Calculations on trigonal manganese hexacyanoosmate(II) [P-31m] with r2SCAN yield a Mn 3d orbital occupancy per atom of 5.2, a centre of gravity of the occupied Mn 3d states with respect to the top of the valence band of -2.08 eV, an Os 5d orbital occupancy per atom of 6.7, a centre of gravity of the occupied Os 5d states with respect to the top of the valence band of -3.25 eV, a C 2p orbital occupancy per atom of 2.4 and a centre of gravity of the occupied C 2p states with respect to the top of the valence band of -4.57 eV.
Calculations on triclinic C10H8BCl2N2 [P-1] with r²SCAN+rVV10 yield a N 2p orbital occupancy per atom of 3.0, a centre of gravity of the occupied N 2p states with respect to the top of the valence band of -7.34 eV, a Cl 3p orbital occupancy per atom of 5.3 and a centre of gravity of the occupied Cl 3p states with respect to the top of the valence band of -4.71 eV.
Calculations on Pt3Ga2Sb [Cmcm] with r2SCAN yield a Pt 5d orbital occupancy per atom of 9.0, an occupied Pt 5d band center relative to the Fermi level of -3.85 eV, a Ga 4s orbital occupancy per atom of 1.3, an occupied Ga 4s band center relative to the Fermi level of -6.86 eV, a Ga 4p orbital occupancy per atom of 2.0 and an occupied Ga 4p band center relative to the Fermi level of -4.04 eV.
Calculations on La2CuGa3 [Pmm2] with r2SCAN yield a La 5d orbital occupancy per atom of 2.0, an occupied La 5d band center relative to the Fermi level of -1.79 eV, a La 4f orbital occupancy per atom of 0.1, an occupied La 4f band center relative to the Fermi level of -1.31 eV, a Cu 3d orbital occupancy per atom of 9.7 and an occupied Cu 3d band center relative to the Fermi level of -3.05 eV.
Calculations on tetragonal As3GePd4Sr2 [P-4m2] with r2SCAN yield an As 4s orbital occupancy per atom of 1.7, an occupied As 4s band center relative to the Fermi level of -11.37 eV, an As 4p orbital occupancy per atom of 3.9 and an occupied As 4p band center relative to the Fermi level of -3.52 eV.
With r2SCAN, we obtain for La3Pt2Zn2Si4 [Immm] a La 5d orbital occupancy per atom of 2.2, an occupied La 5d band center relative to the Fermi level of -2.76 eV, a La 4f orbital occupancy per atom of 0.2, an occupied La 4f band center relative to the Fermi level of -1.87 eV, a Pt 5d orbital occupancy per atom of 8.9 and an occupied Pt 5d band center relative to the Fermi level of -3.74 eV.
Calculations on Sc4Co2NiIr [R-3m] with r2SCAN yield an Ir 5d orbital occupancy per atom of 8.1 and an occupied Ir 5d band center relative to the Fermi level of -2.94 eV.
Calculations on monoclinic MnNiO6Sm2 [P2_1/c] with r²SCAN+U yield an O 2p orbital occupancy per atom of 5.0 and a centre of gravity of the occupied O 2p states with respect to the top of the valence band of -2.66 eV.
Calculations on monoclinic GeORb2Se2 [C2/m] with r²SCAN+rVV10 yield an O 2p orbital occupancy per atom of 5.0, a centre of gravity of the occupied O 2p states with respect to the top of the valence band of -3.34 eV, a Se 4p orbital occupancy per atom of 4.9 and a centre of gravity of the occupied Se 4p states with respect to the top of the valence band of -0.95 eV.
Calculations on orthorhombic Mn3Ni2Pt3 [Immm] with r2SCAN yield a Mn 3d orbital occupancy per atom of 5.5, an occupied Mn 3d band center relative to the Fermi level of -3.28 eV, a Ni 3d orbital occupancy per atom of 8.9, an occupied Ni 3d band center relative to the Fermi level of -1.62 eV, a Pt 5d orbital occupancy per atom of 9.1 and an occupied Pt 5d band center relative to the Fermi level of -3.76 eV.
Calculations on tetragonal AlGeSm [I4_1md] with r2SCAN yield a Sm 5d orbital occupancy per atom of 2.3, an occupied Sm 5d band center relative to the Fermi level of -2.41 eV, an Al 3p orbital occupancy per atom of 2.1, an occupied Al 3p band center relative to the Fermi level of -3.95 eV, a Ge 4s orbital occupancy per atom of 1.2 and an occupied Ge 4s band center relative to the Fermi level of -9.97 eV.
With r2SCAN, we obtain for rhombohedral Mg2Ni15Sr2 [R-3m] a Ni 3d orbital occupancy per atom of 8.9 and an occupied Ni 3d band center relative to the Fermi level of -1.91 eV.
Calculations on AuScTe2 [P-421m] with r²SCAN+rVV10 yield a Te 5p orbital occupancy per atom of 4.6 and a centre of gravity of the occupied Te 5p states with respect to the top of the valence band of -3.34 eV.
With r²SCAN+U, we obtain for monoclinic Cu3MnO16P4 [Pm] a Cu 3d orbital occupancy per atom of 9.1, a centre of gravity of the occupied Cu 3d states with respect to the top of the valence band of -3.76 eV, a Mn 3d orbital occupancy per atom of 4.8, a centre of gravity of the occupied Mn 3d states with respect to the top of the valence band of -3.57 eV, a P 3p orbital occupancy per atom of 1.0 and a centre of gravity of the occupied P 3p states with respect to the top of the valence band of -5.30 eV.
Calculations on BaAgGa2 [R-3m] with r2SCAN yield a Ba 5p orbital occupancy per atom of 5.9, an occupied Ba 5p band center relative to the Fermi level of -13.75 eV, an Ag 4d orbital occupancy per atom of 9.7, an occupied Ag 4d band center relative to the Fermi level of -5.21 eV, a Ga 4s orbital occupancy per atom of 1.4 and an occupied Ga 4s band center relative to the Fermi level of -5.78 eV.
Calculations on tetragonal BMg2Pt5 [I4mm] with r2SCAN yield a Pt 5d orbital occupancy per atom of 9.1, an occupied Pt 5d band center relative to the Fermi level of -3.43 eV, a B 2p orbital occupancy per atom of 2.5 and an occupied B 2p band center relative to the Fermi level of -5.38 eV.
Calculations on triclinic CuC2NH2Br [P-1] with r²SCAN+rVV10 yield a Cu 3d orbital occupancy per atom of 9.8, a centre of gravity of the occupied Cu 3d states with respect to the top of the valence band of -1.22 eV, a C 2p orbital occupancy per atom of 2.4, a centre of gravity of the occupied C 2p states with respect to the top of the valence band of -6.61 eV, a N 2p orbital occupancy per atom of 3.2 and a centre of gravity of the occupied N 2p states with respect to the top of the valence band of -6.17 eV.
Calculations on tetragonal BMgNi2Rh [P4/mmm] with r2SCAN yield a Ni 3d orbital occupancy per atom of 8.9, an occupied Ni 3d band center relative to the Fermi level of -1.77 eV, a Rh 4d orbital occupancy per atom of 8.5, an occupied Rh 4d band center relative to the Fermi level of -2.72 eV, a B 2p orbital occupancy per atom of 2.7 and an occupied B 2p band center relative to the Fermi level of -4.56 eV.
With r2SCAN, we obtain for orthorhombic AuGe4K3 [Pmmn] a Ge 4p orbital occupancy per atom of 2.9 and a centre of gravity of the occupied Ge 4p states with respect to the top of the valence band of -2.13 eV.
With r²SCAN+rVV10, we obtain for triclinic C8H8Cl2N4 [P-1] a C 2p orbital occupancy per atom of 2.6, a centre of gravity of the occupied C 2p states with respect to the top of the valence band of -4.96 eV, a H 1s orbital occupancy per atom of 0.7, a centre of gravity of the occupied H 1s states with respect to the top of the valence band of -5.08 eV, a N 2p orbital occupancy per atom of 3.6 and a centre of gravity of the occupied N 2p states with respect to the top of the valence band of -4.11 eV.
With r²SCAN+rVV10, we obtain for monoclinic C12H4Cl8CrN2 [C2/c] a H 1s orbital occupancy per atom of 0.7, a centre of gravity of the occupied H 1s states with respect to the top of the valence band of -6.07 eV, a Cl 3p orbital occupancy per atom of 5.1 and a centre of gravity of the occupied Cl 3p states with respect to the top of the valence band of -3.09 eV.
Calculations on cubic AuCuInTi [F-43m] with r2SCAN yield an In 5s orbital occupancy per atom of 1.2, an occupied In 5s band center relative to the Fermi level of -7.07 eV, an In 5p orbital occupancy per atom of 2.9 and an occupied In 5p band center relative to the Fermi level of -3.83 eV.
With r²SCAN+U, we obtain for Li4CrW2SbO12 [P1] a Cr 3d orbital occupancy per atom of 4.0, a centre of gravity of the occupied Cr 3d states with respect to the top of the valence band of -2.25 eV, a W 5d orbital occupancy per atom of 3.0, a centre of gravity of the occupied W 5d states with respect to the top of the valence band of -5.25 eV, a Sb 5s orbital occupancy per atom of 0.6 and a centre of gravity of the occupied Sb 5s states with respect to the top of the valence band of -9.56 eV.
With r2SCAN, we obtain for monoclinic In2Pd8Pt [C2/m] a Pd 4d orbital occupancy per atom of 9.3, an occupied Pd 4d band center relative to the Fermi level of -2.53 eV, a Pt 5d orbital occupancy per atom of 9.0, an occupied Pt 5d band center relative to the Fermi level of -2.64 eV, an In 5s orbital occupancy per atom of 1.0 and an occupied In 5s band center relative to the Fermi level of -6.42 eV.